Calculated properties

Within a mean-field microkinetic model on RPBE//rev-vdW-DF2 (worse than guessing on published processes), thermal ALD of Rh on Rh(111) from Rh(Me-amd)(CO)2, then AlH3(N(CH3)3) (doses: 10 Pa for 2 s then 100 Pa for 10 s, with 5 s purges, Me-amd: N,N'-dimethylacetamidinate) (remark: this model missed its lab check; the model has no sink for the precursor's carbon, so any that stays limits growth; the cycles deposit an excess of the co-reactant's metal, off the film's composition, with solid RhAl favoured; the co-reactant alone keeps depositing its own metal; not yet steady) is found to have a net Rh growth per cycle (200 °C) of 0.25 atoms/nm² and a net Rh growth per cycle (300 °C) of 1.5 atoms/nm².